DFT results

formula & symmetry & method & shear modulus [GPa] & modulus of elasticity in tension [GPa] \\
\hline
Mn$_{2}$SiO$_{6}$ & C2/m & r2SCAN+U & 111 & 283 \\
CsNiO2 & I-42d & r2SCAN & 26 & 69 \\